Relaxed structures from a DFT study of interstitial H near the interface of SiO2 on the polar faces of Al0.25Ga0.75N

They can include metastable forms and reference structures, such as a clean host or a free molecule. Learned potentials proposed many of the starting structures, and made any amorphous part.

A periodic cell (Al20Ga59H7N75O73Si33, net moment 1 μB), relaxed in r2SCAN:
267
Lattice="11.4786 0 0 -0.4415 11.4701 0 0.8757 -0.6175 24.9292" pbc="T T T"
N 2.319 8.859 0.388
N 8.506 7.167 0.484
N 3.335 5.679 0.639
N 4.648 11.078 0.571
N 9.421 4.152 0.671
N 6.264 4.874 0.718
N 0.169 6.437 0.679
N 5.43 7.926 0.678
N 1.042 3.392 0.846
N 10.769 9.553 0.841
N 7.801 10.321 0.837
N 1.891 0.408 0.853
N 10.388 1.125 0.928
N 7.246 1.901 0.86
N 4.15 2.688 0.943
Ga 1.945 7.023 1.093
Ga 8.048 5.395 1.247
Ga 10.301 7.703 1.238
Ga 4.122 9.325 1.194
Ga 6.815 0.086 1.349
Ga 3.756 0.845 1.303
Ga 11.165 4.699 1.347
Al 5.052 6.149 1.347
Ga 7.233 8.511 1.302
Al 1.065 10.059 1.27
Ga 9.031 2.389 1.404
Ga 2.801 3.971 1.399
Al 9.502 10.847 1.44
Al 0.606 1.652 1.457
Ga 5.927 3.16 1.492
H 3.435 7.429 2.605
N 2.505 7.164 2.965
N 8.054 5.436 3.239
N 10.23 7.724 3.207
N 4.163 9.293 3.225
N 1.107 9.987 3.189
N 6.804 0.101 3.298
N 3.735 0.861 3.28
N 0.639 1.649 3.321
N 8.983 2.393 3.348
N 2.816 3.998 3.34
N 11.151 4.669 3.288
N 5.081 6.202 3.269
N 7.168 8.496 3.252
N 9.464 10.792 3.313
N 5.922 3.201 3.407
Ga 1.958 0.336 3.876
Ga 10.338 1.12 3.932
Ga 4.131 2.654 3.938
Ga 1.034 3.447 3.948
Ga 9.39 4.191 3.934
Al 6.354 4.963 3.923
Al 3.332 5.709 3.905
Ga 8.495 7.219 3.896
Al 5.455 8.002 3.869
Al 2.416 8.828 3.881
Ga 10.79 9.482 3.867
Ga 7.679 10.278 3.917
Ga 4.607 11.054 3.922
Ga 7.224 1.874 3.97
Ga 0.082 6.467 3.962
N 1.94 0.335 5.823
N 6.326 4.969 5.822
N 3.225 5.759 5.795
N 5.413 8.027 5.779
N 2.401 8.733 5.796
N 10.772 9.504 5.818
N 10.322 1.11 5.869
N 7.19 1.835 5.907
N 4.112 2.652 5.881
N 0.99 3.444 5.883
N 9.432 4.201 5.884
N 8.508 7.243 5.854
N 7.625 10.309 5.878
N 4.602 11.013 5.89
N 0.125 6.431 5.953
Al 1.899 6.974 6.407
Al 4.14 9.256 6.449
Al 6.768 0.086 6.491
Ga 3.7 0.842 6.481
Ga 0.619 1.619 6.476
Ga 8.978 2.388 6.467
Ga 5.897 3.184 6.493
Ga 2.776 3.958 6.457
Al 11.164 4.672 6.493
Ga 8.079 5.459 6.53
Ga 5.011 6.247 6.502
Ga 10.275 7.749 6.495
Ga 7.172 8.508 6.505
Ga 1.051 10.027 6.457
Ga 9.434 10.779 6.454
N 1.928 6.958 8.317
N 6.762 0.104 8.388
N 3.672 0.885 8.437
N 0.652 1.571 8.422
N 8.975 2.378 8.386
N 5.864 3.224 8.448
N 2.81 3.917 8.393
N 11.179 4.647 8.371
N 10.266 7.776 8.438
N 4.175 9.23 8.365
N 1.067 10.09 8.424
N 9.44 10.766 8.393
N 8.035 5.441 8.483
N 5.059 6.244 8.499
N 7.131 8.48 8.471
Al 4.116 2.675 8.947
Ga 0.115 6.458 8.939
Ga 2.378 8.752 8.919
Ga 10.311 1.1 8.984
Ga 7.206 1.905 9.033
Ga 9.41 4.157 9.04
Ga 3.27 5.685 9.033
Ga 7.661 10.28 9.012
Ga 4.561 11.04 9.029
Al 1.958 0.363 9.052
Ga 1.035 3.381 9.053
Al 6.318 4.948 9.14
Ga 8.508 7.238 9.123
Ga 10.778 9.539 9.091
Al 5.419 8.007 9.154
N 4.085 2.725 10.784
N 10.302 1.117 10.889
N 9.43 4.098 10.949
N 0.153 6.485 10.869
N 2.361 8.683 10.857
N 7.696 10.287 10.931
N 1.992 0.385 11.004
N 7.255 1.912 10.983
N 0.997 3.303 10.998
N 3.202 5.719 11.021
N 4.533 11.02 11.021
N 6.314 4.929 11.103
N 8.532 7.24 11.063
N 5.342 8.077 11.149
N 10.83 9.578 11.09
Al 1.873 6.95 11.192
Ga 6.795 0.11 11.53
Ga 3.803 0.998 11.508
Ga 11.2 4.669 11.526
Ga 9.435 10.829 11.549
Al 0.552 1.534 11.573
Al 9.021 2.363 11.572
Ga 5.82 3.08 11.585
Ga 1.181 10.048 11.587
Ga 2.751 3.89 11.664
Ga 8.159 5.404 11.677
Ga 10.332 7.735 11.75
Ga 7.217 8.537 11.698
Al 3.943 9.333 11.659
Ga 4.973 6.212 11.803
O 5.077 1.977 13.038
O 2.67 9.754 13.106
O 11.717 0.946 13.191
H 2.811 3.792 13.183
O 6.951 -0.063 13.301
O 9.311 2.123 13.264
O 11.397 5.139 13.265
H 10.542 7.851 13.263
O 8.698 5.259 13.391
O 7.524 8.911 13.467
O 4.99 6.032 13.631
O 9.093 11.029 13.755
Si 10.301 1.075 13.973
Si 7.505 10.406 14.051
Si 10.093 5.237 14.194
Si 5.214 2.28 14.646
O 3.282 7.705 14.61
Si 3.009 9.287 14.677
O 6.393 3.421 14.766
O 4.397 10.059 14.897
Si 4.144 6.364 14.963
O 3.742 2.727 15.148
O 10.16 3.998 15.225
O 10.111 6.551 15.181
O 2.999 5.241 15.255
O 10.634 1.456 15.507
O 5.623 1.027 15.569
O 6.923 10.475 15.572
O 1.161 3.239 15.683
Si 2.694 3.754 15.825
O 1.895 9.554 15.817
O 7.761 5.595 15.895
Si 5.377 10.924 15.852
Si 11.075 2.954 16.016
Si 7.129 4.081 16.064
O 5.05 6.6 16.329
Si 8.957 6.673 16.289
O 8.643 8.271 16.516
O 10.926 9.662 16.637
O 8.139 3.014 16.742
O 5.925 4.281 17.137
Si 0.972 9.4 17.158
Si 9.48 9.399 17.345
O 4.876 10.57 17.339
O 2.978 3.78 17.395
O 10.63 3.07 17.582
O 8.625 10.755 17.622
Si 5.59 5.779 17.658
O 9.473 6.188 17.749
O 1.076 7.939 17.901
Si 9.073 2.975 18.079
O 1.437 10.545 18.231
O 6.92 6.291 18.488
Si 3.133 4.617 18.746
O 4.385 5.651 18.718
O 9.886 8.917 18.843
Si 5.374 -0.445 18.889
O 8.89 1.596 18.879
Si 8.43 5.789 18.925
Si 8.479 0.046 18.952
O 1.826 5.546 18.966
O 6.903 -0.057 19.145
O 4.488 0.904 19.097
O 8.579 4.175 19.067
Si 1.383 7.072 19.265
Si 1.688 -0.36 19.754
O 3.403 3.447 19.816
O 4.459 9.739 19.775
O 2.102 1.191 19.954
O 2.608 7.823 20.003
Si 3.589 1.864 20.068
Si 9.958 9.847 20.181
O 11.193 10.881 20.178
O 8.904 6.506 20.29
O 11.58 6.895 20.261
O 8.656 10.783 20.262
Si 3.277 9.119 20.7
O 2.155 10.281 20.8
Si 10.193 7.131 21.052
O 10.053 8.724 21.32
O 4.348 1.885 21.491
O 5.81 -0.259 22.064
O 3.658 8.675 22.221
Si 5.261 1.151 22.579
O 10.126 6.459 22.559
O 5.395 4.179 23.131
O 1.57 7.316 23.225
O 6.168 8.643 23.159
O 11.501 4.26 23.259
O 2.778 4.712 23.285
O 6.457 1.92 23.369
O 10.211 1.904 23.374
O 8.803 4.095 23.357
O 7.422 6.254 23.389
O 1.564 0.902 23.498
O 4.714 6.594 23.498
Si 2.7 8.406 23.519
Ga 6.048 10.385 23.51
O 8.236 -0.562 23.552
Ga 1.203 5.564 23.635
O 8.758 8.327 23.566
O 1.989 9.881 23.631
O 10.367 10.342 23.613
O 4.146 0.643 23.721
Ga 7.042 3.703 23.697
Si 8.977 6.74 23.674
Si 10.227 3.451 23.782
Si 4.247 5.051 23.772
Si 6.169 7.235 23.823
Ga 11.3 0.588 23.877
Si 2.726 -0.049 24.021
Si 8.892 9.855 23.994
H 1.933 2.758 24.749
H 11.584 9.028 24.749
H 8.086 1.256 24.763
H 5.128 2.106 24.859

A periodic cell (Al20Ga59H7N75O73Si33, charge +1), relaxed in HSE06:
267
Lattice="11.4786 0 0 -0.4415 11.4701 0 0.8757 -0.6175 24.9292" pbc="T T T"
N 2.252 8.844 0.295
Ga 4.1 9.366 0.34
N 8.496 7.19 0.471
N 4.655 11.162 0.531
N 9.409 4.155 0.688
N 6.242 4.888 0.74
N 3.299 5.726 0.709
N 0.168 6.45 0.694
N 5.432 7.895 0.657
N 1.9 0.401 0.847
N 7.785 10.319 0.836
N 10.38 1.126 0.94
N 7.239 1.897 0.881
N 1.045 3.392 0.857
N 10.774 9.561 0.862
N 4.138 2.697 0.951
Ga 8.034 5.404 1.248
Ga 1.93 7.029 1.249
Ga 10.305 7.711 1.242
Ga 3.747 0.86 1.333
Ga 11.165 4.699 1.34
Ga 7.213 8.508 1.319
Al 1.07 10.064 1.287
Ga 6.809 0.084 1.385
Ga 9.029 2.394 1.423
Ga 2.795 3.977 1.433
Al 5.019 6.164 1.39
Al 0.605 1.648 1.459
Ga 5.916 3.167 1.511
Al 9.498 10.852 1.45
H 4.226 9.24 2.474
N 8.05 5.45 3.237
N 1.995 7.026 3.24
N 10.291 7.718 3.214
N 1.137 9.974 3.197
N 6.791 0.084 3.318
N 3.748 0.85 3.295
N 0.649 1.636 3.32
N 11.187 4.691 3.283
N 5.026 6.218 3.29
N 7.173 8.479 3.264
N 9.456 10.789 3.317
N 8.994 2.405 3.359
N 5.925 3.2 3.417
N 2.824 4.003 3.362
N 4.152 9.221 3.484
Ga 1.969 0.326 3.895
Ga 10.344 1.121 3.94
Ga 9.41 4.212 3.933
Al 6.34 4.966 3.933
Al 3.277 5.752 3.922
Ga 0.181 6.478 3.881
Ga 8.538 7.215 3.906
Ga 10.798 9.498 3.87
Ga 7.679 10.268 3.943
Ga 7.235 1.878 3.986
Ga 4.135 2.663 3.962
Ga 1.045 3.434 3.951
Al 5.492 7.938 3.964
Al 2.362 8.743 3.952
Ga 4.608 11.076 4.006
N 1.958 0.337 5.832
N 6.344 4.969 5.824
N 3.251 5.759 5.82
N 0.207 6.451 5.849
N 5.448 8.011 5.839
N 2.415 8.735 5.849
N 10.796 9.512 5.813
N 10.338 1.11 5.869
N 7.21 1.836 5.913
N 4.13 2.649 5.893
N 1.012 3.442 5.878
N 9.459 4.215 5.874
N 8.545 7.245 5.854
N 7.64 10.305 5.889
N 4.619 11.018 5.936
Al 6.792 0.089 6.52
Ga 3.709 0.848 6.513
Ga 0.634 1.622 6.486
Ga 9.003 2.397 6.469
Ga 5.915 3.184 6.505
Ga 2.794 3.959 6.469
Al 11.201 4.695 6.462
Ga 8.099 5.462 6.531
Ga 5.03 6.231 6.538
Al 1.943 6.974 6.45
Ga 10.326 7.742 6.473
Ga 7.208 8.504 6.537
Al 4.165 9.25 6.488
Ga 1.068 10.036 6.485
Ga 9.453 10.78 6.464
N 11.2 4.667 8.342
N 1.947 6.956 8.341
N 6.783 0.107 8.404
N 0.667 1.576 8.423
N 8.996 2.383 8.383
N 2.826 3.918 8.398
N 10.297 7.771 8.415
N 4.197 9.23 8.388
N 1.083 10.095 8.438
N 9.459 10.764 8.394
N 3.687 0.887 8.453
N 5.883 3.226 8.452
N 8.053 5.443 8.477
N 5.077 6.24 8.516
N 7.158 8.48 8.486
Ga 2.397 8.758 8.933
Ga 10.328 1.099 8.986
Ga 7.228 1.911 9.039
Al 4.132 2.678 8.956
Ga 1.047 3.389 9.049
Ga 9.434 4.163 9.028
Ga 0.134 6.459 8.956
Ga 7.682 10.283 9.026
Ga 4.579 11.043 9.046
Al 1.971 0.37 9.071
Ga 3.291 5.68 9.052
Ga 8.537 7.236 9.124
Ga 10.796 9.536 9.099
Al 6.339 4.949 9.154
Al 5.442 8.005 9.171
N 4.101 2.729 10.787
N 10.315 1.114 10.884
N 9.448 4.104 10.935
N 0.17 6.485 10.875
N 2.374 8.684 10.86
N 7.714 10.292 10.936
N 2.009 0.389 11.015
N 7.269 1.915 10.982
N 1.003 3.308 10.989
N 3.216 5.721 11.026
N 4.546 11.024 11.025
N 6.328 4.931 11.109
N 8.554 7.24 11.058
N 10.846 9.579 11.091
Al 1.889 6.952 11.191
N 5.36 8.077 11.152
Ga 6.81 0.112 11.529
Ga 3.82 1.003 11.518
Ga 11.209 4.67 11.535
Al 0.562 1.537 11.569
Al 9.038 2.368 11.56
Ga 5.834 3.081 11.585
Ga 1.197 10.05 11.594
Ga 9.452 10.832 11.564
Ga 2.76 3.89 11.658
Ga 8.174 5.404 11.673
Ga 7.235 8.54 11.694
Al 3.958 9.333 11.657
Ga 4.985 6.216 11.811
Ga 10.35 7.737 11.755
O 5.076 1.977 13.031
O 2.677 9.733 13.103
O 11.719 0.937 13.179
O 9.327 2.131 13.248
H 2.807 3.779 13.18
O 6.943 -0.071 13.297
O 11.38 5.145 13.27
H 10.562 7.85 13.272
O 8.693 5.242 13.387
O 7.537 8.916 13.459
O 4.974 6.062 13.636
O 9.087 11.039 13.731
Si 10.305 1.078 13.959
Si 7.503 10.407 14.041
Si 10.079 5.232 14.2
Si 5.197 2.265 14.643
O 3.253 7.695 14.652
Si 2.99 9.276 14.68
O 6.365 3.408 14.784
O 4.377 10.043 14.912
Si 4.126 6.357 14.971
O 3.718 2.7 15.13
O 10.159 3.998 15.233
O 2.992 5.218 15.232
O 10.076 6.546 15.183
O 10.632 1.453 15.493
O 5.603 1.01 15.559
O 6.914 10.469 15.558
O 1.15 3.228 15.689
Si 2.683 3.737 15.807
O 1.85 9.564 15.788
Si 5.368 10.911 15.843
O 7.732 5.579 15.901
Si 11.065 2.945 16.016
Si 7.107 4.065 16.076
O 5.026 6.568 16.344
Si 8.924 6.657 16.29
O 8.604 8.251 16.525
O 10.874 9.656 16.617
O 8.128 3.007 16.745
Si 0.923 9.399 17.12
O 5.917 4.261 17.161
Si 9.438 9.386 17.338
O 4.884 10.564 17.338
O 2.987 3.77 17.372
O 10.616 3.045 17.581
O 8.579 10.734 17.629
Si 5.57 5.755 17.671
O 9.441 6.174 17.748
O 1.036 7.937 17.859
Si 9.061 2.96 18.078
O 1.38 10.54 18.2
O 6.895 6.266 18.51
Si 3.103 4.606 18.722
O 4.364 5.626 18.731
O 9.86 8.912 18.835
Si 5.353 -0.453 18.882
O 8.866 1.581 18.877
O 1.79 5.533 18.911
Si 8.409 5.766 18.925
Si 8.445 0.037 18.952
O 4.455 0.887 19.088
O 8.572 4.157 19.073
O 6.872 -0.057 19.172
Si 1.351 7.058 19.205
Si 1.643 -0.376 19.721
O 3.336 3.432 19.796
O 4.432 9.73 19.773
O 2.073 1.164 19.947
O 2.592 7.796 19.93
Si 3.547 1.855 20.036
O 11.564 6.902 20.227
Si 9.926 9.844 20.163
O 11.154 10.881 20.168
O 8.893 6.486 20.29
O 8.621 10.771 20.261
Si 3.227 9.088 20.644
O 2.101 10.236 20.752
Si 10.184 7.135 21.02
O 10.023 8.723 21.307
O 4.316 1.905 21.459
O 5.77 -0.247 22.016
O 3.556 8.612 22.183
Si 5.216 1.169 22.54
O 10.131 6.492 22.55
O 1.404 7.337 23.191
O 6.459 1.864 23.332
O 5.323 4.069 23.286
O 11.466 4.271 23.284
O 2.754 4.766 23.328
O 7.459 6.257 23.284
O 10.197 1.895 23.403
O 8.77 4.067 23.39
Si 2.538 8.415 23.439
Ga 6.138 10.553 23.443
O 8.319 -0.557 23.48
O 1.547 0.936 23.542
O 4.786 6.527 23.452
O 8.642 8.337 23.545
O 5.912 8.703 23.493
O 1.935 9.919 23.588
O 4.125 0.651 23.691
Ga 7.021 3.641 23.726
Ga 1.163 5.58 23.66
Si 8.997 6.763 23.658
O 10.399 10.303 23.669
Si 10.207 3.443 23.801
Si 4.217 5.045 23.838
Si 6.224 7.15 23.804
Ga 11.289 0.58 23.891
Si 2.71 -0.031 24.018
Si 8.915 9.84 24.007
H 8.097 1.255 24.788
H 1.942 2.744 24.763
H 11.584 9.053 24.774
H 5.091 2.105 24.867

A periodic cell (Al20Ga59H7N75O73Si33, net moment 1 μB), relaxed in HSE06:
267
Lattice="11.4786 0 0 -0.4415 11.4701 0 0.8757 -0.6175 24.9292" pbc="T T T"
N 2.186 8.809 0.218
N 8.505 7.188 0.471
N 4.685 11.229 0.464
Ga 4.054 9.386 0.631
N 9.416 4.162 0.695
N 3.302 5.731 0.727
N 0.17 6.455 0.698
N 5.471 7.867 0.664
N 1.907 0.39 0.837
N 6.246 4.882 0.753
N 7.787 10.324 0.838
N 7.255 1.908 0.887
N 1.051 3.393 0.866
N 10.78 9.568 0.873
N 10.385 1.132 0.95
N 4.136 2.7 0.962
Ga 8.036 5.411 1.245
Ga 1.94 7.06 1.233
Ga 10.306 7.716 1.236
Ga 3.764 0.844 1.319
Ga 11.173 4.706 1.336
Ga 7.207 8.508 1.313
Al 1.103 10.041 1.281
Ga 6.801 0.09 1.368
Ga 9.036 2.401 1.425
Ga 2.8 3.986 1.437
Al 5.03 6.173 1.393
Al 9.499 10.853 1.446
Al 0.618 1.641 1.452
Ga 5.918 3.162 1.509
H 4.066 9.268 2.593
N 8.053 5.45 3.244
N 10.294 7.718 3.219
N 1.138 9.968 3.213
N 6.79 0.085 3.318
N 3.755 0.849 3.3
N 0.657 1.633 3.321
N 11.191 4.691 3.287
N 5.031 6.217 3.304
N 1.995 7.03 3.252
N 7.178 8.478 3.273
N 9.456 10.79 3.32
N 8.999 2.406 3.366
N 5.928 3.198 3.422
N 2.827 4.005 3.373
N 4.158 9.215 3.639
Ga 1.978 0.318 3.888
Ga 10.35 1.119 3.932
Ga 1.049 3.432 3.946
Ga 9.414 4.214 3.929
Al 6.342 4.965 3.931
Al 3.28 5.759 3.922
Ga 0.188 6.48 3.876
Ga 8.54 7.218 3.902
Ga 10.8 9.499 3.865
Ga 7.675 10.268 3.934
Ga 7.237 1.874 3.98
Ga 4.137 2.659 3.957
Al 5.497 7.939 3.979
Al 2.362 8.74 3.986
Ga 4.611 11.073 4.02
N 1.96 0.334 5.836
N 6.348 4.963 5.829
N 3.252 5.759 5.83
N 10.791 9.511 5.818
N 10.341 1.108 5.869
N 7.215 1.834 5.916
N 4.131 2.649 5.898
N 1.013 3.439 5.88
N 9.461 4.213 5.878
N 0.207 6.446 5.857
N 8.55 7.242 5.859
N 5.464 7.996 5.867
N 2.395 8.727 5.892
N 7.639 10.304 5.893
N 4.624 11.03 5.962
Al 6.795 0.09 6.522
Ga 3.71 0.849 6.513
Ga 0.636 1.619 6.478
Ga 9.006 2.396 6.462
Ga 5.917 3.179 6.499
Ga 2.796 3.958 6.462
Al 11.202 4.692 6.458
Ga 8.101 5.46 6.527
Ga 5.034 6.224 6.54
Al 1.939 6.967 6.461
Ga 10.328 7.74 6.468
Ga 7.215 8.501 6.539
Al 4.167 9.247 6.47
Ga 1.061 10.036 6.488
Ga 9.45 10.779 6.457
N 11.201 4.662 8.343
N 6.788 0.106 8.411
N 0.667 1.575 8.423
N 8.998 2.381 8.382
N 2.826 3.914 8.398
N 1.946 6.948 8.358
N 10.298 7.768 8.417
N 4.2 9.227 8.386
N 1.08 10.096 8.446
N 9.46 10.763 8.395
N 3.685 0.886 8.46
N 5.884 3.223 8.454
N 8.054 5.44 8.48
N 5.079 6.234 8.524
N 7.163 8.478 8.495
Ga 2.4 8.758 8.92
Ga 10.329 1.098 8.98
Ga 7.23 1.909 9.035
Al 4.133 2.676 8.952
Ga 1.048 3.386 9.043
Ga 9.435 4.16 9.024
Ga 0.13 6.455 8.953
Ga 7.684 10.28 9.023
Ga 4.58 11.038 9.034
Al 1.969 0.37 9.067
Ga 3.296 5.672 9.05
Ga 8.538 7.233 9.122
Ga 10.794 9.533 9.093
Al 6.34 4.944 9.152
Al 5.443 8.002 9.164
N 4.101 2.727 10.787
N 10.315 1.113 10.883
N 9.449 4.101 10.934
N 0.169 6.482 10.875
N 2.375 8.684 10.852
N 7.715 10.289 10.937
N 2.005 0.386 11.014
N 7.271 1.913 10.982
N 1.004 3.305 10.988
N 3.218 5.717 11.029
N 4.547 11.02 11.022
N 6.329 4.928 11.111
N 8.555 7.236 11.06
N 10.844 9.575 11.09
Al 1.891 6.95 11.167
N 5.361 8.074 11.153
Ga 6.809 0.11 11.523
Ga 3.817 0.997 11.501
Ga 11.211 4.668 11.532
Al 0.561 1.536 11.567
Al 9.038 2.366 11.556
Ga 5.836 3.078 11.583
Ga 1.195 10.044 11.579
Ga 9.452 10.829 11.553
Ga 2.76 3.887 11.656
Ga 8.175 5.401 11.669
Ga 7.236 8.537 11.691
Al 3.958 9.329 11.65
Ga 4.985 6.214 11.807
Ga 10.35 7.734 11.753
O 5.084 1.98 13.031
O 2.682 9.724 13.098
O 11.718 0.941 13.18
O 9.325 2.131 13.247
H 2.803 3.771 13.178
O 6.944 -0.073 13.292
O 11.378 5.139 13.269
H 10.561 7.847 13.271
O 8.69 5.235 13.386
O 7.537 8.914 13.458
O 4.974 6.064 13.635
O 9.087 11.039 13.736
Si 10.303 1.078 13.957
Si 7.503 10.406 14.038
Si 10.076 5.23 14.197
Si 5.2 2.265 14.64
O 3.254 7.694 14.664
Si 2.989 9.275 14.676
O 6.366 3.41 14.786
O 4.373 10.045 14.912
Si 4.126 6.355 14.972
O 3.719 2.696 15.126
O 10.16 4.001 15.236
O 2.991 5.214 15.227
O 10.071 6.546 15.177
O 10.63 1.454 15.491
O 5.606 1.01 15.556
O 6.911 10.466 15.553
O 1.151 3.225 15.689
Si 2.686 3.733 15.804
O 1.84 9.565 15.774
Si 5.367 10.911 15.843
O 7.728 5.58 15.896
Si 11.066 2.945 16.016
Si 7.108 4.066 16.078
O 5.025 6.56 16.345
Si 8.92 6.658 16.286
O 8.598 8.251 16.519
O 10.863 9.66 16.599
O 8.132 3.009 16.744
Si 0.912 9.401 17.107
O 5.919 4.256 17.164
Si 9.432 9.39 17.33
O 4.885 10.564 17.336
O 2.995 3.765 17.366
O 10.618 3.044 17.581
O 8.572 10.738 17.62
Si 5.567 5.749 17.675
O 9.437 6.171 17.74
O 1.016 7.936 17.839
Si 9.063 2.96 18.079
O 1.368 10.548 18.177
O 6.894 6.264 18.505
Si 3.096 4.602 18.719
O 4.361 5.617 18.732
O 9.86 8.917 18.822
Si 5.35 -0.452 18.883
Si 8.443 0.037 18.95
O 8.868 1.581 18.873
O 1.781 5.531 18.882
Si 8.409 5.77 18.925
O 4.451 0.889 19.074
O 8.575 4.159 19.071
O 6.87 -0.05 19.161
Si 1.341 7.056 19.187
Si 1.641 -0.378 19.707
O 3.319 3.428 19.792
O 4.43 9.727 19.761
O 2.079 1.158 19.947
O 2.595 7.791 19.881
Si 3.554 1.852 20.041
O 11.148 10.891 20.145
O 11.556 6.893 20.208
Si 9.929 9.844 20.157
O 8.893 6.499 20.277
O 8.62 10.764 20.252
Si 3.225 9.072 20.629
O 2.091 10.215 20.719
Si 10.186 7.131 21.025
O 10.042 8.724 21.295
O 4.344 1.912 21.444
O 5.782 -0.237 22.019
O 3.545 8.582 22.149
Si 5.235 1.175 22.544
O 10.111 6.477 22.538
O 1.369 7.342 23.117
O 6.476 1.89 23.321
O 5.31 4.069 23.301
O 11.469 4.284 23.289
O 2.75 4.774 23.347
O 7.438 6.279 23.29
O 10.206 1.909 23.404
O 8.774 4.086 23.402
Si 2.525 8.402 23.415
O 8.318 -0.562 23.459
O 4.777 6.531 23.465
O 8.685 8.34 23.543
O 5.927 8.711 23.49
O 1.952 9.931 23.534
Ga 6.12 10.525 23.461
O 1.547 0.941 23.552
O 4.117 0.685 23.679
Ga 7.017 3.664 23.735
Ga 1.163 5.604 23.66
Si 8.979 6.759 23.657
O 10.402 10.316 23.678
Si 10.211 3.456 23.808
Si 6.199 7.189 23.835
Ga 11.29 0.588 23.901
Si 4.216 5.059 23.853
Si 2.719 -0.033 24.007
Si 8.911 9.847 24.004
H 8.102 1.262 24.793
H 1.952 2.747 24.772
H 11.597 9.059 24.785
H 5.084 2.109 24.877
